Computed values

Formula & Theory & Remark & Activation energy relative to the separately adsorbed reactants [eV] \\
\hline
the reaction MoO2Br2* + AlH3* → AlH3Br* + MoO2Br* on Mo(110) & RPBE//rev-vdW-DF2 & the path may rise further; only an estimate, as no saddle converged & 0.86 \\
CH* + O* → OH* + C* on the Ru(10-15) surface & r2SCAN+rVV10//rev-vdW-DF2 & the same calculation in rev-vdW-DF2 missed its lab check & 1.22 \\